DFT results

Q: What does PBEsol give for MgZnSe2 (magnesium zinc selenide) [R-3m] (remark: doubtful)?
A: The ε(0) is 36.

Task: estimate the PBEsol result for CsRb2Au3P2 [R-3m] (remark: doubtful).
Answer: ε(0) 13

Q: What does PBEsol give for SrMgNI [P-3m1] (remark: doubtful)?
A: The ε(0) is 19.

Q: What does PBEsol give for Na3H2At [I4/mmm] ((001) plane strained biaxially by +2%)?
A: The ε(0) is 11.

Task: estimate the r²SCAN result for AlIn3S4Se2 [Cm].
Answer: ε(0) 7

Q: What does PBEsol give for Mg2Zn2S3O [Cm]?
A: The ε(0) is 11.

Q: What does PBEsol give for Rb2NaIrCl6 (rubidium sodium iridium chloride) [Fm-3m]?
A: The ε(0) is 8.

Task: estimate the PBEsol result for Y2InCu3O6 [C2/m].
Answer: ε(0) 11

Task: estimate the PBEsol result for Zn3InAlSe5S [R3].
Answer: ε(0) 10

Q: What does r²SCAN give for MgCdGe2P4 [I-4]?
A: The ε(0) is 12.

Q: What does r²SCAN give for CsHO [Cmc21] ((001) plane strained biaxially by +1.5%)?
A: The ε(0) is 12.

Q: What does r²SCAN give for GeZr2O6 [Cm]?
A: The ε(0) is 23.

Task: estimate the PBEsol result for Na2CdGeSe4 [I-4].
Answer: ε(0) 10

Task: estimate the r²SCAN result for Li2InGaSe4 (lithium indium gallium selenide) [I-4] (at p = 1.5 GPa).
Answer: ε(0) 8

Q: What does PBEsol give for La2Br4ICl [Amm2] (at p = 2 GPa)?
A: The ε(0) is 10.

Q: What does PBEsol give for Na2ZnGeTe4 [I-4] (remark: doubtful)?
A: The ε(0) is 12.